{"compound": "interstitial O at the coincidence interface of Si-terminated NiSi2(111) with Si-terminated 3C-SiC(111)", "system": "most stable site, one solute atom per 1.13 nm², matched at 9:13 surface cells, rotated by 13.9°, SiC strained by 2.9% and 2.9%", "method": "DFT-r2SCAN", "remark": "an idealized interface, with no sites tried inside the SiC", "closest O-Si separation at the solute atom [Å]": 1.67, "closest O-Ni separation at the solute atom [Å]": 1.99, "Bader charge of the O solute [e]": -1.65, "Hirshfeld spin moment of the O solute [Bohr magnetons]": 0.00, "V_Vor(O solute) [Å^3]": 12.1}
{"compound": "interstitial O solute at the symmetric tilt grain boundary of C11b WSi2 with boundary plane (114) and tilt axis [1-10]", "system": "energetically preferred site, 0.82 nm² of boundary area per solute atom", "method": "DFT-r2SCAN", "closest O-Si separation at the solute atom [Å]": 1.65, "Bader charge of the O solute [e]": -1.70, "V_Vor(O solute) [Å^3]": 10.5}
{"compound": "interstitial O at the metastable form of the coincidence interface of tetragonal MoSi2(110) with O-terminated α-quartz SiO2(0001)", "system": "lowest-energy site, one solute atom per 1.59 nm², 9:7 surface unit cell match, twist angle 19°, SiO2 strain 4.4% and 4%", "method": "DFT-r2SCAN", "remark": "an idealized interface, with no sites tried inside the SiO2; the partner has distorted; the clean interface may be only metastable; the host has moments that may be an artifact", "closest O-Si separation at the solute atom [Å]": 1.69, "Bader charge of the O solute [e]": -1.65, "V_Vor(O solute) [Å^3]": 15.5}
{"compound": "interstitial O at the coincidence interface of Al3Sc(111) with Si-terminated 3C-SiC(111)", "system": "lowest-energy site, one solute atom per 1.16 nm², 4:13 surface unit cell match, twist angle 13.9°, SiC strain 4.1% and 4.1%", "method": "DFT-r2SCAN", "remark": "an idealized interface, with no sites tried inside the SiC", "closest O-Si separation at the solute atom [Å]": 1.72, "closest O-Al separation at the solute atom [Å]": 1.87, "closest O-Sc separation at the solute atom [Å]": 2.17, "Bader charge of the O solute [e]": -1.81, "V_Vor(O solute) [Å^3]": 11.2}
{"compound": "interstitial O at the coincidence interface of B20 CoSi(001) with Ru(0001)", "system": "most stable site, one solute atom per 0.96 nm², matched at 5:15 surface cells, rotated by 11.6°, Ru strained by 2.5% and -1.4%", "method": "DFT-r2SCAN", "remark": "an idealized interface, with no sites tried inside the Ru; may not be fully relaxed; the host has moments that may be an artifact; the interface was relaxed in a higher electronic state", "closest O-Si separation at the solute atom [Å]": 1.71, "closest O-Co separation at the solute atom [Å]": 1.85, "closest O-Ru separation at the solute atom [Å]": 2.13, "Bader charge of the O solute [e]": -1.56, "V_Vor(O solute) [Å^3]": 9.7}
{"compound": "O interstitial at the Σ5 (310)/[001] symmetric tilt GB in NiSi2 (fluorite structure)", "system": "energetically preferred site, 0.92 nm² of boundary area per solute atom", "method": "DFT-r2SCAN", "closest O-Si separation at the solute atom [Å]": 1.71, "closest O-Ni separation at the solute atom [Å]": 2.01, "Bader charge of the O solute [e]": -1.65, "V_Vor(O solute) [Å^3]": 14.2}
{"compound": "interstitial O at the coincidence interface of Pnma NiSi(010) with two sheets of graphene", "system": "most stable site, one solute atom per 1.13 nm², matched at 4:21 surface cells, rotated by 12.6°, graphene strained by 2.4% and 1%", "method": "r2SCAN+rVV10", "remark": "an idealized interface, with no sites tried inside the graphene", "closest O-Si separation at the solute atom [Å]": 1.68, "Bader charge of the O solute [e]": -1.67, "V_Vor(O solute) [Å^3]": 15.6}